First-principles data

1. monoclinic MoO$_{3}$ (C2/m, No. 12): r2SCAN+rVV10 D$_{calc}$ 4.47 g/cm3, energy relative to the most stable decomposition products 71 meV per atom, cohesive energy E$_{c}$ 5.66 eV atom⁻¹; vs lab value: MoO3 (molybdite, Pnma): density = 4.71 g/cm³ (299 K, X-ray density); MoO3 (orthorhombic, Pnma): cohesive energy = 2136 kJ/mol (atomization energy at 0 K)
2. trigonal CsPrMgCd$_{2}$S$_{5}$ (P3m1, No. 156): DFT (r2SCAN) D$_{calc}$ 4.12 g/cm3, energy relative to the most stable decomposition products 35 meV per atom
3. trigonal BaSn$_{2}$S$_{2}$ (P$\bar{3}$m1, No. 164): r2SCAN+rVV10 D$_{calc}$ 4.24 g/cm3, energy relative to the most stable decomposition products 97 meV per atom, cohesive energy E$_{c}$ 4.19 eV atom⁻¹, density of states at the Fermi energy 0.02 per eV per atom
4. ZnAuPS4 (I-4): r2SCAN+rVV10 D$_{calc}$ 5.03 g/cm3, energy relative to the most stable decomposition products 42 meV per atom, cohesive energy E$_{c}$ 3.42 eV atom⁻¹